orthorhombic NbSn<sub>2</sub> (No. 70), Nb–Sn antisite pair, charge: 0 | DFT (r2SCAN) | close anti-site pair energy: 2.26 eV